Simulation summary

| compound | space group | system | functional | DOS near E$_F$ (about ±0.4 eV) [states/eV per atom] |
|---|---|---|---|---|
| Pt$_2$Sn | I4/mmm | nickel atom occupying a platinum lattice site (Ni$_\text{Pt}$), substitution level 1/16 | PBEsol | 0.388 |